First-principles data

rVV10 gives Sn2Ge3SeTe4 [R3m] (-1.6% biaxial strain in the (11-20) plane) a lowest Γ-point phonon frequency excluding acoustic modes (imaginary reported as negative) of 30.52 cm⁻¹. PBEsol gives Hf2ZrTa3Ti6 [#65] a lowest Γ-point phonon frequency excluding acoustic modes (imaginary reported as negative) of 17.48 cm⁻¹. PET-OMAD-S+D3(BJ) (machine-learned potential) gives In4NPAs2 [#82] a lowest Γ-point phonon frequency excluding acoustic modes (imaginary reported as negative) of 55.09 cm⁻¹. LDA gives AsCl2Br [#1] (at 8 GPa) a lowest Γ-point phonon frequency excluding acoustic modes (imaginary reported as negative) of 69.23 cm⁻¹. HISS gives RhZnCu4 [#216] a lowest Γ-point phonon frequency excluding acoustic modes (imaginary reported as negative) of 10.97 cm⁻¹. PBEsol gives VWAuPt [#47] a lowest Γ-point phonon frequency excluding acoustic modes (imaginary reported as negative) of 73.39 cm⁻¹. When CdSe (P63mc) is measured, the thermal conductivity is 6.2 W/(m K) (wurtzite, single crystal), the thermal conductivity is 6.2 W/(m K) (hexagonal, point group 6mm, single crystal, in the basal plane, 293 K) and the thermal conductivity is 6.9 W/(m K) (hexagonal, single crystal, along c, undoped). PBEsol gives wurtzite CdSe [P63mc] a lowest Γ-point phonon frequency excluding acoustic modes (imaginary reported as negative) of 29.84 cm⁻¹, a directionally averaged lattice thermal conductivity κL at 300 K of 7.568 W/m·K, a phonon thermal conductivity κph in the plane normal to c at 300 K of 7.305 W/m·K, a lattice contribution to the c-axis thermal conductivity at 300 K of 8.094 W/m·K and an average lattice thermal conductivity of the isotopically pure crystal at 300 K of 7.770 W/m·K. PET-OMat-S+D3(BJ) (machine-learned potential) gives CaGeAs2 [#122] a lowest Γ-point phonon frequency excluding acoustic modes (imaginary reported as negative) of 57.17 cm⁻¹. PBEsol predicts that W2GaC [#160] (-1.2% biaxial strain in the (0001) plane) has a lowest Γ-point phonon frequency excluding acoustic modes (imaginary reported as negative) of 91.48 cm⁻¹. AM05 predicts that NbPt2Al [#123] has a lowest Γ-point phonon frequency excluding acoustic modes (imaginary reported as negative) of 88.38 cm⁻¹. r2SCAN predicts that Ga3Al4Sb7 [#160] has a lowest Γ-point phonon frequency excluding acoustic modes (imaginary reported as negative) of 28.39 cm⁻¹, a directionally averaged lattice thermal conductivity κL at 300 K of 34.25 W/m·K, a phonon thermal conductivity κph in the plane normal to c at 300 K of 38.20 W/m·K, a lattice contribution to the c-axis thermal conductivity at 300 K of 26.33 W/m·K and an average lattice thermal conductivity of the isotopically pure crystal at 300 K of 35.02 W/m·K. MACE-MPA-0 (machine-learned potential) predicts that SrTa2O6 [#123] has a lowest Γ-point phonon frequency excluding acoustic modes (imaginary reported as negative) of 59.13 cm⁻¹.